formula & space group & system & method & remark & result \\
\hline
O-vacancy defect with NH added, near the a-Al$_{2}$O$_{3}$/a-InGaZnO$_{4}$ heterointerface & - & within non-crystalline InGaZnO$_{4}$, 6.4 Å from interface no. 1 & DFT-HSE06 & one site in one model; a metastable level; this method missed its lab check & transition level above valence band of amorphous InGaZnO4 (+1/0) 1.16 eV \\
aqueous cleavage of the Hf-O bond of Hf(OH)3-OAl(OH)2(H2O) (a cluster model of doped or mixed HfO2) by water & - & extra explicit H2O: 3, medium: pure water, reaction: hydrolysis & r2SCAN-D4/SMD//B3LYP-D4 & this method missed its lab check; the metal has fewer neighbors than in many solids, so may react far more easily than its film; the metal may hold too few waters; ωB97M-V's barriers on metals are below measured ones; forms with a further bridge, which can be much lower, were left out & Gibbs energy barrier at 25 °C (largest rise from the reactants or any minimum reached first) 54.0 kJ/mol; log10 of the Eyring rate per bond in s⁻¹ (25 °C, in pure water) 3.3 \\
the reaction AlCl2F* → AlCl2* + F* on Al/Rh-terminated RhAl(110) & - & - & harmonic transition-state theory on optB88-vdW//rev-vdW-DF2 & the same calculation in rev-vdW-DF2 missed its lab check on barriers & log10 of the forward rate constant in s⁻¹ (200 °C) 5.8; log10 of the forward rate constant in s⁻¹ (300 °C) 7.1; log10 of the forward rate constant in s⁻¹ (400 °C) 8.1; log10 of the backward rate constant in s⁻¹ (300 °C, per site at unit coverages) 11.1; log10 of the reaction probability per collision from the gas (300 °C) 0.0 \\
gas-phase reaction Mo(CO)5(OH2) → Mo(CO)4(OH2) + CO & - & - & a collision-limit estimate on ωB97M(2)//PBE0-D3(BJ) & not checked against measurements & log10 of an upper bound on the high-pressure rate constant in s⁻¹ (200 °C) 1.8; log10 of an upper bound on the high-pressure rate constant in s⁻¹ (300 °C) 4.6; log10 of an upper bound on the high-pressure rate constant in s⁻¹ (400 °C) 6.5 \\
CoCl$_{2}$ + Al(CH$_{3}$)$_{3}$ → Co(CH$_{3}$)Cl + Al(CH$_{3}$)$_{2}$Cl (gas-phase ligand exchange) & - & - & ωB97M-V//ωB97X-D3(BJ) & not checked against measurements & reaction enthalpy at 298 K -5.2 kJ/mol; Gibbs energy of reaction at 100 °C and 1 bar -11.0 kJ/mol; Gibbs energy of reaction at 200 °C and 1 bar -12.9 kJ/mol; Gibbs energy of reaction at 300 °C and 1 bar -14.9 kJ/mol; Gibbs energy of reaction at 400 °C and 1 bar -16.9 kJ/mol \\
(111) facet of NiSi, Ni/Si-terminated, with adsorbed Ni atoms & - & surface cell area 1.16 nm² & RPBE//rev-vdW-DF2 & not checked against measurements; the surface itself rearranges; at best metastable in rev-vdW-DF2; lies above a mixture of thinner and denser layers in rev-vdW-DF2; may be far too high, as forms that rebuild the surface were set aside & mean formation energy per adsorbate (15.5 per nm², against Ni(s)) -0.07 eV \\
(20-23)[1-210] symmetric tilt GB in hcp Hf & - & - & PBEsol+SOC + Landauer transport & the same calculation in r2SCAN missed its lab check & specific resistance 2.26 fΩ m²; mean electron reflection probability 55.0 %; Landauer conductance per area 0.2432 ×10¹⁵ S/m² \\
gas-phase protolytic ligand exchange between MoCl$_{4}$ and HN(CH$_{3}$)$_{2}$ forming Mo(N(CH$_{3}$)$_{2}$)Cl$_{3}$ and HCl & - & - & CCSD(T)//ωB97X-D3(BJ) & the same calculation in ωB97M-V missed its lab check on transition metals' reaction enthalpies & reaction enthalpy at 298 K -1.2 kJ/mol \\
amorphous Si$_{3}$N$_{4}$ with 4.3 NH$_{2}$ and 4.3 NH per 100 Å² of surface & - & HfCl4 adsorbed on a full inhibitor layer of benzenethiol (bound by PhSH + NH2* → C6H5S* + NH3; 3.4 per nm²), A = 1.16 nm², P = 10 Pa & transition-state theory on HSE06-D3(BJ)//r2SCAN+rVV10 & not checked against measurements; one patch of a glass that a learned potential made; the slab has a lower form; with estimated vibrations & log10 of the equilibrium fractional coverage by the intact molecule, ignoring reactions (250 °C) -8.0 \\
alpha-quartz SiO$_{2}$ & P3$_{2}$21 & magnesium–nitrogen defect pair (Mg$_{Si}$–N$_{O}$), charge +2, spin 1/2, about C1 symmetry, nucleus: Si with 4 O at 1.59 to 1.70 Å, 2.71 Å from the atom with the most spin & PBEsol on HSE06 geometries & - & net spin on the atom (in its Voronoi cell) 0.006 electrons \\
the reaction AlH3Br* → AlH3* + Br* on Mo(110) & - & - & optB88-vdW//rev-vdW-DF2 & the same calculation in rev-vdW-DF2 missed its lab check; a bond is so stretched that an adsorbate may be little more than its pieces; no saddle, as the path falls straight to the products; further bonds break past the saddle & energy of the proposed path's top above the adsorbed reactant 0.12 eV \\
neutral Si atom interacting with a second neutral Si atom in vacuum & - & lowest state found, classical two-body scattering using the repulsive portion of V(R), COM collision energy & scalar-relativistic r2SCAN & not checked against measurements & momentum-transfer cross section (at 100 eV) 2.73 Å²; momentum-transfer cross section (at 300 eV) 1.46 Å²; momentum-transfer cross section (at 1000 eV) 0.677 Å²; momentum-transfer cross section (at 3000 eV) 0.268 Å² \\
amorphous oxide of In and Zn in the atomic ratio 1:1 & - & In atom (bonded to 5 O at 2.07 to 2.25 Å), non-defective cell, melt-quench realization 4 & LAK on r2SCAN geometries & such values missed their lab check, which had only other elements; a learned potential made the glass & quadrupole coupling C_Q of ¹¹⁵In 178 MHz \\
inward diffusion of H at the Rh(111) surface & - & the most weakly bound atom of an adsorbed layer of 14.2 H atoms/nm² (8 per cell), with the others left on the surface, from its most stable site up to 2.15 Å deep to that 2.15 to 4.3 Å deep & BEEF-vdW on rescaled rev-vdW-DF2 geometries & not checked against measurements & overall barrier (without zero-point energy) 0.46 eV \\
the reaction SiF2N(CH3)2* → N(CH3)2* + SiF2* on Si-terminated Mo3Si(110) & - & - & optB88-vdW//rev-vdW-DF2 & the same calculation in rev-vdW-DF2 missed its lab check & activation barrier from the adsorbed reactant 0.93 eV \\
Σ3 (11-1)/(-1-15)[1-10] ATGB in fcc Ir & - & - & DFT-r2SCAN & - & radius of the largest interstitial hole, to the nearest nucleus 2.07 Å \\
single Zn interstitial in amorphous SiOₓ, x = 1.5 & - & charge state 0, averaged over the lowest-energy site in each cell & PBEsol on r2SCAN geometries & not checked against measurements; the glass is a bond-switching model & solution energy (against bulk Zn) 1.43 eV; solution energy (against a free Zn atom) -0.16 eV \\
dual cation-doped m-Hf$_{0.5}$Zr$_{0.5}$O$_{2}$ (P21/c) with Y on 6.25% and Sc on 6.25% of cation sites and charge-compensating vacancies on 3.12% of O sites & - & no applied stress, one SQS realization with cell contents Hf$_{14}$Zr$_{14}$Y$_{2}$Sc$_{2}$O$_{62}$ & DFT-HSE06 & - & mean static permittivity (at fixed strain) 17.6; lowest principal static permittivity (at fixed strain) 15.2; middle principal static permittivity (at fixed strain) 18.1; highest principal static permittivity (at fixed strain) 19.7 \\
Si(100)-(2×1), with one H on each dimer atom & - & etch step (*Si)2(*SiH)SiH + H2(g) → (*Si)(*SiH)SiH2 + *SiH (H2 breaking the Si-Si back bond), 1.18 nm² cell & transition-state theory on rev-vdW-DF2//r2SCAN+rVV10 & r2SCAN+rVV10 missed its lab check on barriers & log10 of the rate of crossing the barrier in s⁻¹ (from the gas at 1 Torr, per free site, 25 °C) -37.2; log10 of the rate of crossing the barrier in s⁻¹ (from the gas at 1 Torr, per free site, 250 °C) -19.5; log10 of the rate of crossing the barrier in s⁻¹ (from the gas at 1 Torr, per free site, 600 °C) -10.1 \\
a-ZrO$_{2}$-coated a-Al$_{2}$O$_{3}$ & - & O atom (bonded to 3 Zr at 2.09 to 2.20 Å; 3.2 Å from the defect's centre; 2.5 Å into the amorphous ZrO2 from the interface) at an O vacancy (charge +2; 0.3 Å into the amorphous Al2O3 from the interface) in a stack & PBEsol ΔSCF on HSE06 geometries & atoms' shifts narrowly missed their lab check; one small model of the interface; includes a wider rearrangement of the stack; atoms move off their sites; the defect has rebonded away from its first site; not converged with the cell's size & core-level O 1s binding-energy shift (relative to the mean line inside the amorphous ZrO2 without the defect) 0.60 eV; initial-state part of the O 1s shift (relative to the mean line inside the amorphous ZrO2 without the defect) 0.60 eV \\
amorphous In-Ga-Zn oxide (In:Ga:Zn = 4:2:3) & - & O atom (bonded to 2 In and 1 Zn; 2.64 Å from the defect) at interstitial H (charge -1; as H on metal; nearest metals Zn at 1.8 Å, In at 1.9 Å, Zn at 3.0 Å, Zn at 3.1 Å and In at 3.2 Å) & DFT-r2SCAN & not checked against measurements; a learned potential made the glass; usually not the lowest form at this charge; without the cell's charged background, about 0.2 eV higher per unit of positive charge; with the core hole its sign may differ & initial-state O 1s binding-energy shift (relative to its element's mean in the defect-free film) -0.59 eV; initial-state O 1s binding-energy shift (relative to the same atom without the defect) -0.26 eV \\
m-HfO$_{2}$ & - & phosphorus replacing oxygen, on O bonded to 4 Hf at 2.20 Å on average, magnetization 1 μB per cell at charge +4 and 0 μB per cell at charge +3 & DFT-HSE06 & it has rearranged away from the named sites; one charge is never the lowest (negative U) & transition level above valence band (+4/+3) 1.71 eV; transition level below conduction band (+4/+3) 4.01 eV \\
V_O in amorphous Ga-Zn-O (Ga:Zn = 1:2 at. ratio) & - & S5 (156-atom structural model) & HISS & a learned potential made the glass; not checked against measurements & transition level below conduction band (+2/0, between each charge's most stable site) 0.45 eV \\
Ca-doped rock-salt MgO (1 Ca replacing Mg in 16 formula units) & - & stress-free, space group Im-3m, pseudocubic axes a ≤ b ≤ c, single domain at 0 K and fixed strain & DFT-PBEsol & the same calculation in r2SCAN+rVV10 missed its lab check; r2SCAN+rVV10 misses the rise in permittivity seen in real (Be,Mg)O films & mean static permittivity 11.1; static permittivity along a 11.1; static permittivity along b 11.1; static permittivity along c 11.1 \\